DFT results

LAK on r2SCAN geometries predicts that Si3Ge (P-4m2) doped with boron to 3.8×10²⁰ cm⁻³ (1.04% of the silicon sites) (ordered alloy, periodic array of neutral dopants, site next to 4 Si, undoped r2SCAN lattice, site symmetry -42m, no SOC) (remark: the same calculation in HSE06 missed its lab check; another form is close in energy, and other methods may prefer it) has an optical effective mass of the holes of 0.342 m_e and a unscreened plasma energy of 1.23 eV.

PBEsol (partly with r2SCAN force constants) + T-matrix and Boltzmann transport gives the Cr_In defect in InP (defect conc. 1E20/cm³, zero charge, 3 unpaired e⁻) (remark: the same calculation in r2SCAN missed its lab check; leaves out scattering by the defect's spin or reorientation; rough, as its electronic state depends on the k-points; sensitive to a small gap between the defect's levels) a mean phonon-defect scattering rate from the force-constant change alone (0.5 THz) of 7.3 ns⁻¹, a mean phonon-defect scattering rate from the force-constant change alone (1 THz) of 230 ns⁻¹, a mean phonon-defect scattering rate from the force-constant change alone (1.5 THz) of 49 ns⁻¹, a mean phonon-defect scattering rate from the force-constant change alone (2 THz) of 54 ns⁻¹ and a mean phonon-defect scattering rate from the force-constant change alone (3 THz) of 5.6 ns⁻¹.

HSE06 ΔSCF on r2SCAN+rVV10 geometries gives a Cl atom (bonded to Ta; Cl-Ta 2.30 Å) of intact adsorbed TaCl5 on bare (0001) face of beta-Si3N4 (coverage = 0.67/nm2) (remark: not checked against measurements; the surface is metastable, as it has a lower form; partly dissociated, with a bond stretched by over 18%; less sure, as electrons probably drifted into a level that the hole pulls down) a core-level Cl 2p3/2 binding-energy shift (relative to Cl bonded to Ta in gaseous TaCl5, a mean over 5 such atoms) of -0.71 eV.

ωB97M-V/SMD//B3LYP-D4 predicts that the third transition state in the aqueous cleavage of the Si-Si bond of Si(SiH3)3-SiH3 (a cluster model of silicon) by NH2O⁻ (3 further explicit waters, etchant at 1 mol/L, associative path; at this point: H transfer) has an intrinsic atomic orbital charge on the central Si of 0.48 e and an intrinsic atomic orbital charge on the leaving Si of 0.05 e.

DFT (r2SCAN) predicts that an O atom (bonded to 1 In and 3 Zn at 1.93 to 2.22 Å) in amorphous In-Zn-O with In:Zn = 1:2 (pristine structure from quench run 3) (remark: such values missed their lab check; a learned potential made the glass) has a quadrupole coupling C_Q of ¹⁷O of -1.70 MHz and a field-gradient asymmetry η of 0.48.

LC-ωPBE-D3(BJ)/SMD//B3LYP-D4 predicts that cleavage of the Si–C bond in Si(OH)3-CH3, a molecular model of low-k organosilicate glass, by the HF2⁻ ion in water (4 added explicit waters, c(etchant) = 1 mol/L, along the associative path) (remark: this method missed its lab check) has a Gibbs energy barrier at 25 °C (largest rise from the reactants or any minimum reached first) of 163.3 kJ/mol and a log10 of the Eyring rate per bond in s⁻¹ (25 °C, 1 mol/L of etchant) of -15.8.

DFT (r2SCAN) gives an O atom (bonded to 3 In and 1 Ga at 1.92 to 2.42 Å) in amorphous In-Ga-O with In:Ga = 2:1 (pristine structure from quench run 7) (remark: such values missed their lab check; a learned potential made the glass; the sign means little, as η is near 1) a quadrupole coupling C_Q of ¹⁷O of 2.05 MHz and a field-gradient asymmetry η of 0.92.

rev-vdW-DF2 predicts that an ordered monolayer of the carboxylic acid C7H6O2 (R-COOH → RCOO* + H*, R = phenyl, H* on a surface anion) on bare wurtzite ZnO(10-10) (3.98 molecules per nm², 2 per cell) (remark: not checked against measurements) has a reaction energy per molecule (from the uncoated surface and the gas, negative if favourable) of -2.37 eV and a reaction energy per area (from the uncoated surface and the gas, negative if favourable) of -9.4 eV/nm².